HSE gives C7Si (No. 156) a calculated bandgap energy of 1.91 eV.